According to r²SCAN, Mn7VB8 [#2] (middle pair) has a shortest distance between the two V atoms of 4.016 Å.
According to GGA-PBEsol, Zr13V2Ni12Al3 [#6] (well-separated dopants) has a shortest distance between the two V atoms of 5.651 Å.